Computed values

At the DFT (r2SCAN) level, YAgTeSe (P2/m) shows a mean electron effective mass of 0.36 electron masses.